DFT results

Task: estimate the GGA-PBEsol result for the SrCa$_{8}$Bi$_{6}$(10$\bar{1}$1) surface [R$\bar{3}$] (14.8-Å-thick slab).
Answer: γ$_{surf}$ 0.63 J/m²

Q: What does rev-vdW-DF2 give for AgAuAsPO$_{4}$ [Pm] (remark: doubtful: the cell and its end members may not have kept one structure)?
A: The E$_{mix}$ (ref. AgAuP$_{2}$O$_{4}$ and AgAuAs$_{2}$O$_{4}$, both Pm) is 15.81 meV/atom.

Task: estimate the GGA-PBEsol result for the (110) surface of AuZn2Ga [P4/mmm] (12.3 Å film).
Answer: γ$_{surf}$ 0.57 J/m²

Q: What does GGA-PBEsol give for the (001) surface of WRh3 [Pmmn] (9.5 Å film)?
A: The calculated band-gap energy is 0.00 eV.

Task: estimate the r²SCAN result for Rh$_{2}$NiInC [P4/mmm].
Answer: lattice constant a 4.074 Å and cell parameter along the c axis 3.886 Å

Task: estimate the r²SCAN result for MgTi2Pd9 [P4/mmm].
Answer: lattice constant a 3.907 Å and cell parameter along the c axis 11.73 Å

Q: What does r²SCAN give for a P$_\text{S}$ center in K$_{2}$Li$_{2}$SSe [P4mm] (on 1 of 4 sublattice sites)?
A: The substitution energy E$_{sub}$ is 3.34 eV.

Q: What does GGA-PBEsol give for the Ca$_{3}$STe$_{2}$(11$\bar{2}$0) surface [P$\bar{3}$m1] (8.6-Å-thick slab)?
A: The γ$_{surf}$ is 0.68 J/m².

Task: estimate the r2SCAN+rVV10 result for a Zr$_\text{Pd}^{0}$ center in Zr$_{6}$PtPd [Pm$\bar{3}$] (32-atom cell, μ$_{i}$ = μ$_{i}$(pure element)).
Answer: ΔE$_{f}$ 2.01 eV

Task: estimate the HSE result for MoCrP$_{4}$ [Cm].
Answer: volume per atom 13.3 A^3/atom

Task: estimate the r²SCAN result for a Ti$_\text{Sc}$ center in ScIrSn [P4/nmm] (on 1 of 8 sublattice sites) (remark: doubtful: the average over energy may be far from the value at the Fermi level itself, and can even change the other way).
Answer: density of states within about 0.4 eV of the Fermi energy 0.420 states/eV per atom

Q: What does HSE give for the (101) surface of AuAgIn4 [P4/mmm] (3.8 Å film)?
A: The calculated band-gap energy is 0.00 eV.